First-principles data

crystal; space group; theory; result
trigonal Mg₂N₂Zr; P3̄m1, #164; r²SCAN+rVV10; "electric field gradient V_zz at Mg -0.76 ×10²¹ V/m²; EFG asymmetry (Mg) 0.00; Mg quadrupolar coupling constant C_Q (absolute value) 3.65 MHz; maximum magnesium nuclear quadrupole resonance (NQR) frequency 1.10 MHz; electric field gradient V_zz at Zr 0.30 ×10²¹ V/m²; EFG asymmetry (Zr) 0.00"
SrP2O6; P21/c; DFT (r2SCAN); "valence-band hole effective mass at an angle of 5° to c 10 m0; m*_h,b 11 m0; hole effective mass m_h* at 5° from the (100) normal 27 m0"